DFT-r2SCAN predicts that one impact of a neutral 25 eV Xe atom on Si(100)-(2×1), with one Br on each dimer atom (incident along the normal, on a line that passes 0.93 Å from Br 2.1 Å above the top and 0.70 Å from Si at the top, slab at 0 K, at the moment of the greatest force on the projectile) (remark: not checked against measurements; one trajectory, not a mean) has a potential energy referenced to the undisturbed surface and a distant projectile of 9.26 eV.